Computed values

## WC-type TaC (space group P6̄m2), [112̄0]–[11̄00] shear strain: +2.25%
hybrid DFT (HSE06) results
calculated energy band gap: 0.00 eV

## Ra3SrTe4 (space group Cmmm)
DFT (r2SCAN) results
remark: without LO-TO splitting
highest optical phonon frequency at Γ: 109 cm^-1